DFT results

With DFT-PBEsol, we obtain for Al₂BaSi₂O₈ in P4₂22 a ρ of 2.87 g/cc and an E_hull (compound itself excluded from the hull) of 151 meV/atom. When Al2BaSi2O8 (celsian, C2/c) is measured, the density is 3.34 g/cm³.
With r2SCAN+rVV10, we obtain for Ba2MgIn2Se6 in C2/m a net magnetization of 0.00 μ_B/atom.
Calculations on Zr3N2 in R-3c with DFT-r2SCAN yield a formation energy from the elements of -1.58 eV per atom.
With HSEsol, we obtain for ordered In₀.₅Ga₀.₅N in P-4m2 a net magnetization of 0.00 μ_B/atom.